First-principles data

formula, space group, system, method, result
AlGaIr₂Co₂Hf₂(001) slab, No. 115, "top layer a half layer of CoIr, then HfAl and, on the other side, top layer a half layer of CoIr, then HfGa", r2SCAN, average surface energy 2.63 J/m2; mean direction-averaged surface stress (tensile positive) 2.8 N/m
GaAgGeSe₄(110) slab, No. 82, "top layer a half layer of Se, then Ge and, on the other side, top layer a half layer of Se, then AgGaSe₂", r2SCAN+rVV10, average surface energy 0.64 J/m2; energy of occupied surface states above the valence band maximum 0.93 eV; mean direction-averaged surface stress (tensile positive) 0.4 N/m
yttrium hafnium nitride (Y₅Hf₃N₈), No. 166, "(0001) surface, top layer a half layer of Y, then 4 N", r2SCAN, average surface energy 2.41 J/m2; mean direction-averaged surface stress (tensile positive) 1.6 N/m
intermetallic Li₉Al₄Sn₅(101̄1) slab, No. 164, "top layer Sn, then Li and, on the other side, top layer Li, then Li and LiSn", r2SCAN, average surface energy 0.54 J/m2; mean direction-averaged surface stress (tensile positive) 1.7 N/m
Sr2Rh4GaSb3, P-4m2, "(101) surface, ending in 2 Sr over RhSb and, on the other side, ending in RhGa over RhSb", r2SCAN, average surface energy 1.01 J/m2; mean direction-averaged surface stress (tensile positive) 0.9 N/m
La5AgZn4, P4/mmm, "(100) surface, ending in 5 La over AgZn4 and, on the other side, ending in AgZn4 over 5 La", r2SCAN, average surface energy 1.09 J/m2; mean direction-averaged surface stress (tensile positive) 0.5 N/m
intermetallic Ho₂Zn₁₇(0001) slab, No. 166, "top layer 3 Zn, then 3 Zn and 3 Zn and, on the other side, top layer Zn, then Ho₂Zn₆", r2SCAN, average surface energy 1.27 J/m2; mean direction-averaged surface stress (tensile positive) 1.8 N/m
strontium titanium trioxide(011) slab, No. 74, "top layer O, then Ti and, on the other side, top layer SrO₂, then Ti", r2SCAN, average surface energy 1.63 J/m2; mean direction-averaged surface stress (tensile positive) -0.3 N/m
intermetallic Sr₃YMg₄(001) slab, No. 123, "top layer Mg, then Sr and, on the other side, top layer Sr, then Mg and Y", r2SCAN, average surface energy 0.63 J/m2; mean direction-averaged surface stress (tensile positive) 0.7 N/m
thulium cobalt boride (TmCo₄B), No. 191, "(0001) surface, top layer TmCo₂, then 3 Co and, on the other side, top layer 3 Co, then TmB₂", r2SCAN, average surface energy 2.25 J/m2; mean direction-averaged surface stress (tensile positive) 0.6 N/m
barium platinum germanide (BaPtGe₃), No. 107, "(001) surface, top layer Ba, then Ge and, on the other side, top layer Pt, then 2 Ge", r2SCAN, average surface energy 1.00 J/m2; mean direction-averaged surface stress (tensile positive) 0.1 N/m
titanium niobium carbide (Ti₄NbC₄), No. 87, "(110) surface, top layer TiC, then C and, on the other side, top layer Nb, then TiC", r2SCAN, average surface energy 2.83 J/m2; mean direction-averaged surface stress (tensile positive) 1.4 N/m
intermetallic Zr₅MnZn₄(001) slab, No. 123, "top layer Zn, then Zr, Zn, Zr, Zn, Zr and Zn and, on the other side, top layer Zr, then Mn", r2SCAN, average surface energy 1.67 J/m2; mean direction-averaged surface stress (tensile positive) 2.2 N/m
intermetallic Mg₄NiPt₃(001) slab, No. 139, "top layer NiPt, then 2 Mg and, on the other side, top layer 2 Mg, then 2 Pt", r2SCAN, average surface energy 1.85 J/m2; mean direction-averaged surface stress (tensile positive) 0.6 N/m
lanthanum cobalt boride (LaCo₄B), No. 191, "(0001) surface, top layer 3 Co, then LaB₂ and, on the other side, top layer LaCo₂, then 3 Co", r2SCAN, average surface energy 1.80 J/m2; mean direction-averaged surface stress (tensile positive) 0.4 N/m
intermetallic Co₄Ni(110) slab, No. 87, "top layer Ni, then Co and, on the other side, top layer Co, then Co, Co and Co", r2SCAN, average surface energy 2.79 J/m2; mean direction-averaged surface stress (tensile positive) 1.7 N/m
gallium titanium vanadium selenide (GaTi₂V₂Se₈), No. 44, "(110) surface, top layer 4 Se, then TiV", r2SCAN, average surface energy 0.31 J/m2; mean direction-averaged surface stress (tensile positive) 1.0 N/m
calcium bismuth oxide (Ca₃BiO₆), No. 148, "(112̄0) surface, top layer O, then 2 Ca and, on the other side, top layer O, then Ca", r2SCAN, average surface energy 0.81 J/m2; mean direction-averaged surface stress (tensile positive) -0.1 N/m
strontium nickel germanide (SrNi₂Ge₂), No. 139, "(001) surface, top layer Ge, then 2 Ni and, on the other side, top layer Sr, then Ge", r2SCAN, average surface energy 1.08 J/m2; mean direction-averaged surface stress (tensile positive) 0.6 N/m
calcium zinc germanide (CaZnGe), No. 194, "(0001) surface, top layer ZnGe, then Ca and, on the other side, top layer Ca, then ZnGe", r2SCAN, average surface energy 1.29 J/m2; mean direction-averaged surface stress (tensile positive) 0.7 N/m
cadmium zinc telluride (CdZnTe₂), No. 160, "(101̄4) surface, top layer a half layer of CdZn, then Te", r2SCAN+rVV10, average surface energy 0.47 J/m2; mean direction-averaged surface stress (tensile positive) 0.0 N/m
intermetallic PtAuIn₂(101̄1) slab, No. 164, "top layer Pt, then In and, on the other side, top layer In, then Au", r2SCAN, average surface energy 1.07 J/m2; mean direction-averaged surface stress (tensile positive) 0.3 N/m
intermetallic YV₂Al₂₀(111) slab, No. 227, "top layer Y, then 3 Al and, on the other side, top layer 3 Al, then 3 Al and 6 Al", r2SCAN, average surface energy 1.07 J/m2; mean direction-averaged surface stress (tensile positive) 2.4 N/m
intermetallic Y₄Ni₃Al(011) slab, No. 25, "top layer Y, then Al and, on the other side, top layer Y, then Ni", r2SCAN, average surface energy 1.47 J/m2; mean direction-averaged surface stress (tensile positive) 0.4 N/m